DFT results

r2SCAN predicts that an O vacancy near the interface of orthorhombic Hf0.5Zr0.5O2(100) on amorphous SiO2 (5.9 Å into the orthorhombic Hf0.5Zr0.5O2 from interface 1, total charge +1, reaction: H in the O vacancy → the vacancy + H on a nearby anion) (remark: one path at one site in one model; only H's modes are counted, with one too many at the saddle; not checked against measurements) has a zero-point correction to the forward barrier (with hydrogen) of 0.020 eV, a zero-point correction to the forward barrier (with deuterium) of 0.014 eV, a zero-point correction to the reverse barrier (with hydrogen) of -0.087 eV, a zero-point correction to the reverse barrier (with deuterium) of -0.061 eV, a zero-point correction to the reaction energy (with hydrogen) of 0.107 eV and a zero-point correction to the reaction energy (with deuterium) of 0.076 eV.
r2SCAN gives a Ge3≡Ge• dangling bond near the Al$_2$O$_3$/Ge(001) interface (0.7 Å into the Ge from interface 1, the upper (001) face of Ge against Al2O3, total charge +1, reaction: Ge-H → bare Ge + H in a nearby bond) (remark: one path at one site in one model; the bonds that change differ from those named; an end point may not be fully relaxed; more than one step, with one saddle converged; the path dips below its start; only H's modes are counted, with one too many at the saddle; not checked against measurements) a zero-point correction to the forward barrier (with hydrogen) of -0.011 eV, a zero-point correction to the forward barrier (with deuterium) of -0.008 eV, a zero-point correction to the reverse barrier (with hydrogen) of -0.010 eV, a zero-point correction to the reverse barrier (with deuterium) of -0.007 eV, a zero-point correction to the reaction energy (with hydrogen) of -0.001 eV and a zero-point correction to the reaction energy (with deuterium) of -0.001 eV.
r2SCAN predicts that a Si dangling bond (backed by three Si) near the interface of HfO2/SiO2 on Si(001) (0.6 Å into the Si from interface 4, the lower (001) face of Si against SiO2, total charge 0, reaction: Si• + HF → Si-F + H) (remark: one path at one site in one model; the released atom ends up bonded, not free; the reactants have a lower arrangement; only H's modes are counted; not checked against measurements) has a zero-point correction to the forward barrier (with hydrogen) of -0.178 eV, a zero-point correction to the forward barrier (with deuterium) of -0.126 eV, a zero-point correction to the reverse barrier (with hydrogen) of -0.049 eV, a zero-point correction to the reverse barrier (with deuterium) of -0.035 eV, a zero-point correction to the reaction energy (with hydrogen) of -0.129 eV and a zero-point correction to the reaction energy (with deuterium) of -0.091 eV.
r2SCAN gives near-interface oxygen vacancy in a-Al$_2$O$_3$/a-InGaZn$_4$O$_7$ (2.6 Å into the amorphous InGaZn4O7 from interface 2, total charge +1, reaction: H in the O vacancy → the vacancy + H on a nearby anion) (remark: one path at one site in one model; the products have a lower arrangement; only H's modes are counted; not checked against measurements) a zero-point correction to the forward barrier (with hydrogen) of -0.041 eV, a zero-point correction to the forward barrier (with deuterium) of -0.029 eV, a zero-point correction to the reverse barrier (with hydrogen) of -0.200 eV, a zero-point correction to the reverse barrier (with deuterium) of -0.142 eV, a zero-point correction to the reaction energy (with hydrogen) of 0.159 eV and a zero-point correction to the reaction energy (with deuterium) of 0.112 eV.
r2SCAN predicts that near-interface oxygen vacancy in a-HfO$_2$/a-SiO$_2$ (1.2 Å into the amorphous HfO2 from interface 1, total charge 0, reaction: the O vacancy + H2 → 2 H on its cations) (remark: one path at one site in one model; the H2 is bound to the site; only H's modes are counted; not checked against measurements) has a zero-point correction to the forward barrier (with hydrogen) of -0.054 eV, a zero-point correction to the forward barrier (with deuterium) of -0.038 eV, a zero-point correction to the reverse barrier (with hydrogen) of -0.066 eV, a zero-point correction to the reverse barrier (with deuterium) of -0.047 eV, a zero-point correction to the reaction energy (with hydrogen) of 0.012 eV and a zero-point correction to the reaction energy (with deuterium) of 0.009 eV.
r2SCAN predicts that a regular O atom near the interface of amorphous Al2O3 on amorphous In3GaZn2O8 (6.7 Å into the amorphous In3GaZn2O8 from interface 2, total charge +1, reaction: O-H → H on another O, sought towards the channel's middle) (remark: one path at one site in one model; only H's modes are counted; not checked against measurements) has a zero-point correction to the forward barrier (with hydrogen) of -0.144 eV, a zero-point correction to the forward barrier (with deuterium) of -0.102 eV, a zero-point correction to the reverse barrier (with hydrogen) of -0.137 eV, a zero-point correction to the reverse barrier (with deuterium) of -0.097 eV, a zero-point correction to the reaction energy (with hydrogen) of -0.008 eV and a zero-point correction to the reaction energy (with deuterium) of -0.005 eV.
r2SCAN gives an N dangling bond (backed by two Si) near the interface of nitrided SiO2 on Si(001) (1.9 Å into the amorphous SiO2 from interface 2, total charge +1, reaction: N-H → bare N + H in a nearby bond) (remark: one path at one site in one model; a carrier stays in the bands, so the reacting atoms have another charge; only H's modes are counted; not checked against measurements) a zero-point correction to the forward barrier (with hydrogen) of -0.185 eV, a zero-point correction to the forward barrier (with deuterium) of -0.131 eV, a zero-point correction to the reverse barrier (with hydrogen) of -0.100 eV, a zero-point correction to the reverse barrier (with deuterium) of -0.070 eV, a zero-point correction to the reaction energy (with hydrogen) of -0.086 eV and a zero-point correction to the reaction energy (with deuterium) of -0.060 eV.
r2SCAN predicts that near-interface oxygen vacancy in a-HfO$_2$/a-InGaZn$_4$O$_7$ (0.9 Å into the amorphous InGaZn4O7 from interface 2, total charge 0, reaction: the O vacancy + H2 → 2 H on its cations) (remark: one path at one site in one model; more than one step, with one saddle converged; only H's modes are counted, with one too many at the saddle; not checked against measurements) has a zero-point correction to the forward barrier (with hydrogen) of -0.125 eV, a zero-point correction to the forward barrier (with deuterium) of -0.088 eV, a zero-point correction to the reverse barrier (with hydrogen) of -0.072 eV, a zero-point correction to the reverse barrier (with deuterium) of -0.051 eV, a zero-point correction to the reaction energy (with hydrogen) of -0.053 eV and a zero-point correction to the reaction energy (with deuterium) of -0.038 eV.
r2SCAN gives an O vacancy near the a-Al$_2$O$_3$/c-In$_2$O$_3$(001) (bixbyite) interface (2.4 Å into the bixbyite In2O3 from interface 1, total charge +1, reaction: H in the O vacancy → the vacancy + H on a nearby anion) (remark: one path at one site in one model; the products have a lower arrangement; only H's modes are counted; not checked against measurements) a zero-point correction to the forward barrier (with hydrogen) of -0.042 eV, a zero-point correction to the forward barrier (with deuterium) of -0.030 eV, a zero-point correction to the reverse barrier (with hydrogen) of -0.174 eV, a zero-point correction to the reverse barrier (with deuterium) of -0.123 eV, a zero-point correction to the reaction energy (with hydrogen) of 0.132 eV and a zero-point correction to the reaction energy (with deuterium) of 0.093 eV.
r2SCAN gives a regular O atom near the interface of amorphous Al2O3 on ZnO(11-20) (3.1 Å into the amorphous Al2O3 from interface 1, total charge +1, reaction: O-H → H on another O, sought towards the channel's middle) (remark: one path at one site in one model; only H's modes are counted; not checked against measurements) a zero-point correction to the forward barrier (with hydrogen) of -0.125 eV, a zero-point correction to the forward barrier (with deuterium) of -0.088 eV, a zero-point correction to the reverse barrier (with hydrogen) of -0.134 eV, a zero-point correction to the reverse barrier (with deuterium) of -0.095 eV, a zero-point correction to the reaction energy (with hydrogen) of 0.010 eV and a zero-point correction to the reaction energy (with deuterium) of 0.007 eV.
r2SCAN predicts that a near-interface Si dangling bond with two C and one N back-bonds at nitrided SiO₂ on 4H-SiC(112̄0) (0.6 Å into the 4H-SiC from interface 2, total charge +1, reaction: Si-H + H in a bond of the channel → bare Si + H2) (remark: one path at one site in one model; the bonds that change differ from those named; only H's modes are counted; the same calculation in HSE06 missed its lab check) has a zero-point correction to the forward barrier (with hydrogen) of -0.112 eV, a zero-point correction to the forward barrier (with deuterium) of -0.079 eV, a zero-point correction to the reverse barrier (with hydrogen) of -0.007 eV, a zero-point correction to the reverse barrier (with deuterium) of -0.005 eV, a zero-point correction to the reaction energy (with hydrogen) of -0.104 eV and a zero-point correction to the reaction energy (with deuterium) of -0.074 eV.
r2SCAN gives an O vacancy near the interface of amorphous SiO2 on amorphous InGaZnO4 (model 2) (5.3 Å into the amorphous SiO2 from interface 2, total charge 0, reaction: Si-Si + H2 → Si-H + H-Si) (remark: one path at one site in one model; may include a change elsewhere in the stack; only H's modes are counted; not checked against measurements) a zero-point correction to the forward barrier (with hydrogen) of 0.063 eV, a zero-point correction to the forward barrier (with deuterium) of 0.044 eV, a zero-point correction to the reverse barrier (with hydrogen) of -0.116 eV, a zero-point correction to the reverse barrier (with deuterium) of -0.082 eV, a zero-point correction to the reaction energy (with hydrogen) of 0.178 eV and a zero-point correction to the reaction energy (with deuterium) of 0.126 eV.